DFT results

Task: estimate the transition-state theory on HSE06-D3(BJ)//r2SCAN+rVV10 result for the etch step Cl2(g) → Cl (on a further Si) + Cl (on a further Si), with the surface's Si-Si and Si-Si parted (the first reaction of Cl2 near the Ge-Si back bond of (*Si)GeCl3) on Si(111) whose top-layer Si atoms each carry one H (cell area 1.15 nm²) (remark: r2SCAN+rVV10 missed its lab check on barriers; another bond may react more easily; its electronic state is in doubt).
Answer: log10 of the rate of crossing the barrier in s⁻¹ (from the gas at 1 Torr, per free site, 25 °C) -9.7, log10 of the rate of crossing the barrier in s⁻¹ (from the gas at 1 Torr, per free site, 250 °C) -4.6, log10 of the rate of crossing the barrier in s⁻¹ (from the gas at 1 Torr, per free site, 600 °C) -1.7, log10 of the rate constant of crossing the barrier in s⁻¹ (from the adsorbed state, 25 °C) -4.1, log10 of the rate constant of crossing the barrier in s⁻¹ (from the adsorbed state, 250 °C) 2.7 and log10 of the rate constant of crossing the barrier in s⁻¹ (from the adsorbed state, 600 °C) 6.4

Q: What does transition-state theory on HSE06-D3(BJ)//r2SCAN+rVV10 give for the etch step (*O)2Si(OH)2 + HCOOH(g) → (*O)Si(OCHO)(OH)2 + *OH (HCOOH breaking the Si-O back bond; once the site has reacted with 1 H2O) on amorphous SiO2 with 4.1 OH per nm² (at the Si that starts bonded to O at 1.61, O at 1.63, O at 1.63 and O at 1.63 Å, whose 1.63 Å bond breaks, 1.45 nm² cell) (remark: r2SCAN+rVV10 missed its lab check on barriers; one patch of a glass that a learned potential made; one site of one small amorphous model; the surface is metastable, as it has a lower form)?
A: The log10 of the rate of crossing the barrier in s⁻¹ (from the gas at 1 Torr, per free site, 250 °C) is -5.6, the log10 of the rate of crossing the barrier in s⁻¹ (from the gas at 1 Torr, per free site, 600 °C) is -3.0, the log10 of the rate constant of crossing the barrier in s⁻¹ (from the adsorbed state, 25 °C) is -12.2, the log10 of the rate constant of crossing the barrier in s⁻¹ (from the adsorbed state, 250 °C) is -1.7 and the log10 of the rate constant of crossing the barrier in s⁻¹ (from the adsorbed state, 600 °C) is 3.8.

Q: What does transition-state theory on HSE06-D3(BJ)//r2SCAN+rVV10 with a ωB97M-V cluster correction give for the reaction GeH3SiH3(g) + H* → GeH3* + SiH4(g) (exchange with a surface group; the molecule's Ge atom gives one of its own H atoms to the leaving group, and takes the surface's) at a surface Ge atom next to Ge on H-terminated Si(001)-(2×1) (simulation cell of area 2.36 nm²) (remark: not checked against measurements)?
A: The log10 of the rate of crossing the barrier in s⁻¹ (from the gas at 1 Torr, per free site, 400 °C) is -6.9, the log10 of the rate of crossing the barrier in s⁻¹ (from the gas at 1 Torr, per free site, 600 °C) is -4.6, the log10 of the rate of crossing the barrier in s⁻¹ (from the gas at 1 Torr, per free site, 800 °C) is -3.1, the log10 of the rate of crossing the barrier in s⁻¹ (from the gas at 1 Torr, per free site, 1000 °C) is -2.1, the log10 of the rate constant of crossing the barrier in s⁻¹ (from the adsorbed state, 400 °C) is 0.8 and the log10 of the rate constant of crossing the barrier in s⁻¹ (from the adsorbed state, 600 °C) is 3.8.